Computed values

Task: estimate the r2SCAN-D4//ωB97X-D3(BJ) result for gaseous FeBr(CO)4⁺ (singlet, cation of: bromotetracarbonyliron) (remark: a ground state's spin is unsure).
Answer: electronic energy of the S = 2 state with respect to the S = 0 state 1.18 eV and triplet energy relative to the singlet (without ZPE) 0.72 eV